Simulation summary

Calculations on the elementary step SiH3Cl* → SiH3* + Cl* on CoSi(100) (Co/Si termination, CO precoverage 3.4 nm⁻²) (1.17 nm² cell) with harmonic transition-state theory on optB88-vdW//rev-vdW-DF2 (remark: the same calculation in rev-vdW-DF2 missed its lab check on clean surfaces' barriers; it may split as it lands; the barrier may be too high, as the path starts above the reactants' lowest state) yield a log₁₀ of the forward rate constant k_f (s⁻¹) at 200 °C of 7.0, a log₁₀ of the forward rate constant k_f (s⁻¹) at 300 °C of 8.0 and a log₁₀ of the forward rate constant k_f (s⁻¹) at 400 °C of 8.7.